DFT results

When Cs3Bi (space group Fm-3m) is calculated with HSE06 + SOC, the undoped Seebeck coefficient at room temperature is -549 μV/K, the undoped Seebeck coefficient at 600 K is -284 μV/K and the undoped Seebeck coefficient at 900 K is -210 μV/K. When VScSbO<sub>6</sub> (space group C2/c, no. 15) (at 300 kelvin) is calculated with r²SCAN+U, the frequency at which the normalised accumulated lattice thermal conductivity for 100 nm crystallites reaches 50% is 94 cm-1 and the frequency at which the normalised accumulated lattice thermal conductivity for 100 nm crystallites reaches 90% is 262 cm-1. When double perovskite RuErSr<sub>2</sub>O<sub>6</sub> is calculated with r2SCAN, the average vibrational frequency of the strontium atoms is 126 cm-1, the average vibrational frequency of the erbium atoms is 150 cm-1, the average vibrational frequency of the ruthenium atoms is 272 cm-1 and the average vibrational frequency of the oxygen atoms is 396 cm-1. We ran r²SCAN+rVV10 and r²SCAN on Ag<sub>2</sub>BaGeSeS<sub>3</sub> (space group P1, no. 1) and found that its maximum thickness-shear-mode (TSM) coupling coefficient k² is 1.2 %, its highest e<sub>31</sub>,f under substrate clamping is 0.26 C/m2 and its largest energy harvesting figure of merit e<sub>31</sub>,f²/ε is 0.53 GPa. We ran r2SCAN on HfY<sub>2</sub>O<sub>5</sub> (space group Cmcm, no. 63) and found that its average vibrational frequency of the yttrium atoms is 207 cm-1, its average vibrational frequency of the hafnium atoms is 161 cm-1 and its average vibrational frequency of the oxygen atoms is 419 cm-1. We ran r²SCAN+U on Ta<sub>2</sub>Mn<sub>4</sub>O<sub>9</sub> (space group P-3c1, no. 165) and found that its square root of the per-axis mean-square displacement (MSD) of Mn at 298 K is 0.082 Å, its square root of the per-axis mean-square displacement (MSD) of Ta at 298 K is 0.063 Å and its square root of the per-axis mean-square displacement (MSD) of O at 298 K is 0.082 Å. When holes in Sr<sub>6</sub>CuC<sub>2</sub>N<sub>7</sub> (space group P2<sub>1</sub>/c, no. 14) is calculated with r²SCAN + SOC (remark: The undoped crystal's own electrons and holes change the coefficient by 10 μV/K or more up to 10¹⁸ per cm³ at 900 K, and the second set's often at heavier doping and lower temperature too. Those values hang on the gap, and on giving electrons and holes the same relaxation time. r2SCAN usually makes a gap too narrow. HSE06 gives these bands a gap of 2.31 eV; The holes are so heavy that they may hop rather than move in bands, which the calculation assumes), the peak thermoelectric power factor per relaxation time at room temperature is 7.8 ×10¹⁰ W/(m K² s), the peak thermoelectric power factor per relaxation time at 600 K is 7.2 ×10¹⁰ W/(m K² s) and the peak thermoelectric power factor per relaxation time at 900 K is 6.9 ×10¹⁰ W/(m K² s). When holes in GaSr<sub>2</sub>GeN (space group P2<sub>1</sub>/m, no. 11) is calculated with HSE06 + SOC, the thermoelectric power at room temperature and a carrier density of 1e+18 cm⁻³ is 417 μV/K, the thermoelectric power at room temperature and a carrier density of 1e+19 cm⁻³ is 227 μV/K, the thermoelectric power at room temperature and a carrier density of 1e+20 cm⁻³ is 86 μV/K and the thermoelectric power at room temperature and a carrier density of 1e+21 cm⁻³ is 15 μV/K. We ran r2SCAN on rutile-type IrO<sub>2</sub> (at 600 kelvin) and found that its force from third-order IFCs as % of that from second-order IFCs at classical thermal displacements is 15, its percent 4-phonon contribution to τ⁻¹ of heat-carrying phonons is 9 and its percentage of κ<sub>lat</sub> carried by phonon coherences is 0.00. We ran HSE06 + SOC on holes in AlMg<sub>2</sub>AgS<sub>4</sub> (space group I-42m, no. 121) and found that its thermoelectric power at 600 K and a carrier density of 1e+18 cm⁻³ is 780 μV/K, its thermoelectric power at 600 K and a carrier density of 1e+19 cm⁻³ is 582 μV/K, its thermoelectric power at 600 K and a carrier density of 1e+20 cm⁻³ is 384 μV/K and its thermoelectric power at 600 K and a carrier density of 1e+21 cm⁻³ is 190 μV/K. We ran r²SCAN and r²SCAN+rVV10 on Zn<sub>2</sub>P<sub>2</sub>Se<sub>6</sub> (space group C2/m, no. 12) and found that its maximum polar LO phonon wavenumber is 452 cm-1. We ran r2SCAN on PdSi4P4 (space group P1) and found that its phonon band centre is 299 cm-1, its Debye temperature θ<sub>D</sub> from the average phonon frequency is 573 K, its maximum phonon gap is 8 cm-1, its energy of zero-point lattice vibrations is 55.6 meV per atom and its constant-volume specific heat capacity at 298 K is 0.541 J g⁻¹ K⁻¹. We ran r2SCAN on Ga<sub>2</sub>InBiS<sub>6</sub> (space group C2/c, no. 15) (at 300 kelvin) and found that its force from third-order IFCs as % of that from second-order IFCs at classical thermal displacements is 19, its percent 4-phonon contribution to τ⁻¹ of heat-carrying phonons is 18 and its percentage of κ<sub>lat</sub> carried by phonon coherences is 23. When InCu<sub>2</sub>Ho<sub>2</sub> (space group P4/mbm, no. 127) is calculated with r2SCAN, the square root of the per-axis mean-square displacement (MSD) of Ho at 0 K is 0.036 Å, the square root of the per-axis mean-square displacement (MSD) of Cu at 0 K is 0.047 Å and the square root of the per-axis mean-square displacement (MSD) of In at 0 K is 0.042 Å. When Mn<sub>4</sub>GeSe<sub>8</sub> (space group F-43m, no. 216) is calculated with r2SCAN (remark: without LO-TO splitting), the maximum zone-center phonon frequency (no LO-TO splitting) is 252 cm-1. We ran r²SCAN+rVV10 on TeSe3O (space group P1) (at 300 K) and found that its lattice thermal conductivity is 0.63 W/mK, its κ<sub>lat</sub> without phonon-isotope scattering is 0.63 W/mK, its phonon thermal conductivity κ<sub>ph</sub> in grains of size 100 nm is 0.53 W/mK, its lattice component of thermal diffusivity is 0.42 mm²/s, its volumetric heat capacity at constant volume is 1.48 MJ/(m³ K) and its specific-heat-weighted anharmonic phonon linewidth in percent of frequency is 7.3.